When a free-standing (-111) film of 6 cation layers cut from monoclinic (P21/c) Hf0.5Zr0.5O2 (Hf and Zr in alternate planes, bare, doped with 1 Sr for Hf and 1 O vacancy per 44 Å² cell, dopants in the second cation layer) is calculated with LDA on r²SCAN+rVV10 geometries (remark: not checked against measurements; includes a move of the O vacancy to the surface), the solution energy relative to rock-salt SrO and monoclinic HfO₂ is 0.650 eV per Sr and the change in vacuum-level offset upon doping (face nearer the dopants minus far face) is -0.59 eV.